Calculated properties

compound & space group & system & theory & electronic density of states near the Fermi level (within about 0.4 eV) [states/eV per atom] \\
\hline
YZr5Zn6 & Immm & neutral Zn-on-Zr antisite (site 2 of 3), 24-atom cell & GGA-PBEsol & 0.682 \\
ZrMo2 Laves phase & - & neutral point defect V_Zr, cell size N_atoms = 24 & HSE & 0.619 \\
AuCu I & - & point defect Ag_Au, 12.5% Ag-doped & r²SCAN+SOC & 0.280 \\
Hf3 Ni2 Si4 & No. 12 & point defect Al_Si (3-fold site), 1 in every 12 substituted & optB88-vdW & 0.394 \\